Computed values

compound, space group, theory, result
Ti6Nb3FeCo2, Cmmm, PET-OMat-S (machine-learned potential), B0 147 GPa
Ba3Nb2CrO9, "P-3m1, #164", SevenNet-0 (machine-learned potential), elastic stiffness constant C44 67.82 GPa; largest normal-mode wavenumber at the simulation cell's Brillouin-zone center 560.1 cm⁻¹; VRH Poisson's ratio 0.246; longitudinal wave speed cL in a polycrystal 5.774 km s⁻¹; transverse wave speed cT in a polycrystalline solid 3.352 km s⁻¹; Debye temperature derived from elastic moduli 459.9 K